With r2SCAN on HSE06 geometries, we obtain for Ge at the Si position paired with O at the C position in 4H-carborundum (4H polytype, charge +1, spin 1/2, on the hexagonal site of C and the quasi-cubic site of Si, about Cs symmetry, nucleus: Si with 4 C at 1.86 to 1.89 Å, 2.96 Å from the atom with the most spin) (remark: the isotropic part lacks core polarization) a ²⁹Si isotropic hyperfine coupling constant of -17.9 MHz and an anisotropic part b of the silicon-29 hyperfine interaction (where A∥ = a + 2b) of -1.87 MHz.
Calculations on an O atom (bonded to 3 Ga; 2.85 Å from the defect) at an O vacancy holding two H (charge 0; as two H on metals; the missing O was bonded to 1 In, 1 Ga and 1 Zn; nearest metals Ga at 1.7 Å, Zn at 2.1 Å, In at 2.3 Å, Ga at 3.3 Å and Ga at 3.7 Å) in non-crystalline In–Ga–Zn oxide with [In]:[Ga]:[Zn] = 1:4:1 with HSE06 on r2SCAN geometries (remark: such values missed their lab check; a learned potential made the glass) yield a NQCC C_Q for ¹⁷O of 4.69 MHz.
Calculations on Al(C2H5)3 on Al-terminated Al3Ta(110) with 5.0 I atoms per nm² preadsorbed (lateral cell area: 1.4 nm²) with r2SCAN+rVV10//rev-vdW-DF2 (remark: the same calculation in rev-vdW-DF2 missed its lab check on clean surfaces; an adsorbed state may be short-lived) yield an adsorption energy E_ads (negative = bound) of -0.70 eV.
Calculations on an ordered monolayer of the alkyne C20H38 (R-C≡CH → RCC* + ½ H2, R = octadecyl) on bare NiAl(110) with rev-vdW-DF2 (remark: not checked against measurements; a small difference, which magnifies errors) yield a differential reaction energy per molecule from 3.46 to 4.33 molecules/nm² (negative = favorable) of -3.3 eV.
Calculations on gaseous Mn(SiH3)(CO)5⁻ (doublet, anion of: pentacarbonyl(silyl)manganese) with ωB97X-D3(BJ) yield a manganese–silicon distance of 2.350 Å, a shortest Mn–C bond length (central atom to ligand) of 1.789 Å, a max. central atom-ligand distance d(Mn-C) of 2.344 Å, a smallest C–Mn–C bond angle of 82 deg, a maximum C–Mn–C valence angle of 176 deg and a smallest carbon–manganese–silicon angle of 82 deg.
With HSE06, we obtain for Cu at the Zn position in MgSe2Zn (P-4m2) (ordered alloy) (remark: this method missed its lab check) a lowest stable charge state q of -1 e.
With HSE06 on r2SCAN+rVV10 geometries, we obtain for polar Pca2₁ Hf0.5Zr0.5O2 with cation-site fractions of 3.12% Ca and 3.12% W (zero stress, one Hf15Zr15CaWO64 SQS supercell, coherent switching, oxygen moving across the cation planes, Pbcm pathway) a theoretical E_gap (at the transition state) of 3.83 eV.
Calculations on Sn on S's site in Ge4Se3S (P-1) (an ordered alloy) with r2SCAN+rVV10 with HSE06 band edges (remark: a further charge may be stable; a charge may not be stable) yield a highest thermodynamically stable charge state of 4 e.
With rev-vdW-DF2, we obtain for the band of the In-O stretch of OH bonded to Hf and In (one mode per cell) at the reacting site after the step O-HfCl3* + H2O → O-HfCl2(OH)* + HCl (earlier: HfCl4 binds at O-H and loses Cl as HCl) on amorphous InGaZnO4 with 6.9 OH per nm² (1.2 nm² cell) (remark: one small patch, and a learned potential made the glass; other bonds also changed, which the equation doesn't show; the product may have lower forms) a bond length averaged over the stretching bonds of 2.124 Å.
Calculations on the reaction Ti* + 4 CH3SH(g) → Ti vacancy holding 4 H + Ti(SCH3)4(g) at a top Ti atom (originally bonded to 5 O) on clean rutile TiO2(110) surface (A = 1.15 nm² per surface cell) with rev-vdW-DF2//r2SCAN+rVV10 (remark: r2SCAN+rVV10 missed its lab check on which materials etch; sensitive to the slab's thickness) yield an overall reaction energy per removed atom of 0.64 eV.
With r2SCAN+rVV10, we obtain for the reaction O-Zr(C5H5)(NMe2)2* + H2O → O-Zr(C5H5)(NMe2)(OH)* + HNMe2 (co-reactant's ligand exchange; following O-H* + ZrCp(NMe2)3 → O-Zr(C5H5)(NMe2)2* + HNMe2; the grafted Zr is bonded to two O and one OH of the surface) on hydroxylated monoclinic ZrO2(001), with 7.5 bridging OH per nm² (1.07 nm² cell) a TS bond length of the new H-N bond of 2.03 Å, a TS bond length of the new Zr-O bond of 2.35 Å, a TS bond length of the scissile O-H bond of 0.98 Å, a transition-state Zr-N bond length, shorter of the two bonds broken of 2.37 Å and an interatomic Zr-N distance at the TS for the longer of two bonds that break of 2.80 Å.
With PBEsol, we obtain for the [-111] step on the (211) surface of wolfram (W) (Im-3m) (obtained from the unreconstructed stepped (312) surface with single-layer steps and 6.7 Å terraces) (remark: the same calculation in r2SCAN+rVV10 missed its lab check) a ledge formation energy per edge repeat unit of 163 meV and a ledge energy per unit length of 59.6 meV/Å.
Calculations on a C atom (in a molecule with no bond to the surface; bonded to N and 2 C; C-N 1.38 Å, C-C 1.40 to 1.41 Å) of intact adsorbed benzotriazole on (0001) surface of ruthenium with every fcc hollow occupied by one hydrogen atom (adsorption density 0.99 nm⁻²) with PBEsol ΔSCF on r2SCAN+rVV10 geometries (remark: its lab check passed, but had no case like this; a charge-transfer final state, so the main line may lie higher) yield a C 1s core-level binding energy relative to EF (calibrated against one experimental peak) of 285.08 eV.
Calculations on the gas-phase ion-pair formation e⁻ + LaCp2(SiH3) → LaCp2⁺ + SiH3⁻ + e⁻ with ωB97M-V//ωB97X-D3(BJ) (remark: not checked against measurements) yield an Eth (thermochemical, 0 K) of 5.78 eV.
With r2SCAN molecular dynamics, we obtain for the recoil ejection of Al(OH) from the surface of restructured form of amorphous Al2O3 with OH (one run with Al(OH) recoiling as a unit at an initial 17.14 eV along the outward normal, bound to the surface by 3 Al–O bonds, its Al starting 1.63 Å below the uppermost atom, 1.11 nm² supercell at 0 K) (remark: a learned potential made the glass) an emission angle θ with respect to the surface normal as the Al(OH)2 comes clear of 32 deg, an in-plane centre-of-mass kinetic energy of the Al(OH)2 group as it comes free of 0.54 eV, a KE_rot + KE_vib of Al(OH)2 as it clears the surface of 2.55 eV, a kinetic energy of the substrate when the Al(OH)2 group clears the surface of 1.50 eV and a maximum displacement magnitude among slab atoms when the Al(OH)2 has just cleared the surface of 1.15 Å.
With DD-PBE0 on HSE06 geometries, we obtain for Li at the Mg position paired with Na at the Mg position in magnesium monoxide (MgO) (charge 0, spin 1, about C2v symmetry, nucleus: O with 4 Mg at 2.03 to 2.15 Å and 1 Na at 2.27 Å, with the most spin, mean of 2 alike) (remark: HSE06, which gave the structure, may spread the hole too far) a ¹⁷O isotropic hyperfine coupling constant of -19.6 MHz, an anisotropic ¹⁷O hyperfine coupling constant b (A∥ = a + 2b) of -59.3 MHz, an eQV_zz/h at the ¹⁷O nucleus of -15.7 MHz and an atomic spin population (Voronoi partitioning) of 0.788 electrons.
With PBEsol, we obtain for the band of the Si-O stretch of OH bonded to Si (mixed with the motion of the slab's own bonds; bend of OH bonded to Si; the higher in wavenumber of 2 such; 7 modes per cell) at the reacting site before the step Zr-O-H* + HfCl4 → Zr-O-HfCl3* + HCl (earlier: ZrCl4 binds at O-H and loses Cl as HCl, then H2O replaces the grafted group's Cl with OH, releasing HCl (three times)) on (101) surface of α-cristobalite SiO2 with 4.9 Q³ silanols/nm² (A_cell = 1.6 nm²) a bond length averaged over the stretching bonds of 1.628 Å.
With TASK on r2SCAN+rVV10 geometries, we obtain for Cl_S-doped HfS2 (P-3m1) at 1.04% site fraction, 3.1×10²⁰ Cl/cm³ (bulk layered compound, periodic impurities in the neutral charge state, lattice vectors from r2SCAN+rVV10 before doping, SOC off) (remark: the same calculation in HSE06 missed its lab check) an optical effective mass along the c axis (undoped host, rigid bands, same electron concentration) of 2.86 m₀ and an optical effective mass for E ⊥ c (pure host, rigid bands, equal electron count) of 0.492 m₀.
Calculations on an In atom (bonded to 6 O; 3.86 Å from the defect) at interstitial H (charge -1; as a hydroxyl; nearest metals Zn at 2.5 Å, Zn at 2.6 Å, Zn at 2.6 Å, In at 2.7 Å and In at 2.7 Å) in amorphous In-Zn oxide (In:Zn = 1:2) with LAK on r2SCAN geometries (remark: such values missed their lab check, which had only other elements; a learned potential made the glass; it may ionize in a larger cell; metals trap two of the electrons, and in HSE06 such forms are almost never as stable as charge +1; includes a lasting rearrangement of the glass) yield a ¹¹⁵In nuclear quadrupole coupling constant (C_Q) of 113 MHz.
Calculations on surface-bound atomic nitrogen on copper (111) (weakest-bound of 3 N_ads per cell (5.9 nm⁻²), lowest-energy site, the rest coadsorbed) with rev-vdW-DF2 (remark: this atom moved to a lower site on the surface, so it may no longer be the most weakly bound; metastable, as a structure with two adatoms bonded lies lower) yield a N local vibrational mode (LVM) frequency, lowest of three, host frozen of 359 cm^-1, a N local vibrational mode (LVM) frequency, middle of three, host frozen of 473 cm^-1 and a vibrational wavenumber of N in the frozen host (highest of its three modes) of 631 cm^-1.
With ωB97M-V/SMD//B3LYP-D4, we obtain for the third intermediate in the aqueous cleavage of the Si-N bond of Si(NH2)F2-NHSiH3 (a cluster model of silicon nitride) by HF with H3PO4 (3 further explicit waters, etchant at 1 mol/L, its parts already together, associative path; at this point: adduct) a Wiberg bond index (WBI) for the Si-N bond to the departing group of 0.48, an IAO atomic charge at the Si centre of 1.91 e, an IAO charge on the leaving N of -0.93 e and a Si–O Wiberg index for the newly created bond of 0.52.
Calculations on an O atom (bonded to 3 Ga; 2.50 Å from the defect) at an O vacancy (charge +2; the missing O was bonded to 3 Ga; nearest metals Ga at 1.8 Å, Ga at 2.0 Å, Ga at 2.4 Å, Ga at 3.2 Å and Ga at 3.2 Å) in a-GaZnO (Ga:Zn = 5:1) with HSE06 on r2SCAN geometries (remark: such values missed their lab check; a learned potential made the glass) yield a NQCC C_Q for ¹⁷O of 6.64 MHz.
Calculations on oxygen interstitial defect in a-Ga-Zn-O, Ga/Zn = 1/1 (charge 0, as a peroxide ion, with O bonded to Ga at 1.93 Å, Zn at 2.02 Å, and O bonded to Zn at 1.96 Å, Zn at 1.96 Å) with r2SCAN (remark: a learned potential made the glass) yield an interatomic distance in the O–O bond of 1.475 Å, a highest harmonic LVM wavenumber of the defect in a rigid host of 892 cm^-1 and a mean Bader charge on those oxygen atoms of -0.72 e.
Calculations on a surface Ge atom (bonded to 3 Ge, and to O of the adsorbate; 2.8 Å below the adsorbate-free surface's top heavy atom) beside reacted O3 (split into O (on Ge) and O2 (on Ge)) on Ge(100)-(2×1), with one OH and one H on each dimer, and every OH on the same side of the row (coverage 0.78 per nm²) with r2SCAN ΔSCF on r2SCAN+rVV10 geometries (remark: a 3p hole stands in for the 3d one; other products may be lower) yield a BE(Ge 3d5/2) relative to E_vac of the surface prior to adsorption (single-line experimental calibration) of 34.33 eV, a Ge 3d5/2 chemical shift referenced to the substrate's own Ge 3d5/2 line of 0.49 eV, a ΔBE_initial(Ge 3d5/2) vs. substrate peak of 0.27 eV and a core-hole screening contribution to the Ge 3d5/2 BE shift relative to the substrate signal of 0.22 eV.
Calculations on reacted ClF3 (split into Cl (on Si) and 3 × F (on Si)) on (2×1)-reconstructed Si0.5Ge0.5(100) with each dimer atom capped by a single Cl (adsorption density 0.82 nm⁻²) with r2SCAN on r2SCAN+rVV10 geometries (remark: one random arrangement of the alloy; other products may be lower) yield a ΔVL on adsorption with respect to the adsorbate-free substrate of -0.11 eV.
With r2SCAN, we obtain for Nb solute in titanium trialuminide (TiAl3) (I4/mmm) (element-rich limits at μi = μi(pure element) or where a vacancy formation energy reaches zero, other compounds neglected) (remark: this method missed its lab check; this route is in doubt) an equilibrium activation energy Q for diffusion via Al vacancies in the Ti-rich limit, measured from its lowest-energy site of 3.19 eV and an activation energy for Al-vacancy-mediated diffusion at equilibrium under Al-rich conditions, referenced to the most stable site of 6.10 eV.
With rev-vdW-DF2, we obtain for the band of the Si-H stretch of SiH bonded to three Si (the higher in wavenumber of 2 such; one mode per cell) at the reacting site after the step Si-H* + Hf(MeCp)2Me(OMe) → Si-Hf(MeCp)2(OMe)* + CH4 on Si(100)-(2×1), with one H on each dimer atom (1.2 nm² cell) (remark: not checked against measurements; the product may have lower forms) an infrared band strength per cell for out-of-plane polarisation of 9.0 km/mol.
With ωB97X-D3(BJ), we obtain for the reactant complex of the gas-phase protolysis Ti(CH3)Cl3 + (CH3)3CNH2 → Ti((CH3)3CNH)(CH3)Cl2 + HCl (singlet) an entropy relative to the separated reactants at 298 K and 1 bar of -188.3 J/(mol K) and a sum of Hirshfeld atomic charges Σq over the fragment from reactant 1 of -0.28 e.
With PBEsol on HSE06 geometries, we obtain for Ge at the Al position paired with an Al monovacancy in aluminium nitride (AlN) (charge +1, spin 3/2, about Cs symmetry, nucleus: Ge with 4 N at 1.81 to 1.89 Å, part of the defect, 3.75 Å from the atom with the most spin) a ⁷³Ge quadrupolar coupling constant of 21.2 MHz and an atomic spin population (Voronoi partitioning) of 0.002 electrons.
Calculations on the edge-site Si(OH)F-Si bond of a Si10 cluster model of H-terminated Si(100), oxidized in water by a CH3CO3H + HF mixture (1 mol dm⁻³ preassociated etchant, 3 further water molecules treated explicitly, oxidation in more than one elementary step) with PBE0-D3(BJ)/SMD//B3LYP-D4 (remark: this method missed its lab check) yield a Gibbs free energy of activation ΔG‡ at 25 °C for the greatest climb from the reactants or any previously reached minimum of 51.5 kJ/mol and a base-10 logarithm of the per-bond Eyring rate in s⁻¹ at 25 °C and a pre-associated etchant concentration of 1 mol L⁻¹ of 3.8.
Calculations on lanthanum-doped HfO2, monoclinic P21/c polymorph, 12.5% cation-site substitution, 3.12% of O sites vacant as compensation (epitaxially strained to the (001) plane of the polar phase at +2% biaxial strain, in its own lowest-energy orientation, single Hf28La4O62 SQS) with HSE06 on r2SCAN+rVV10 geometries (remark: not checked against measurements) yield a theoretical E_gap (counting any defect levels) of 5.28 eV.
Calculations on layered hexagonal (held flat) Zn0.67Mg0.33O with Sc on 12.5% of the cation sites and compensating vacancies on 6.25% of the cation sites (stress-free, one quasi-random Zn23Mg16Sc6O48 cell) with LDA (remark: not checked against measurements) yield an a of 3.452 Å and a cell parameter c of 4.290 Å.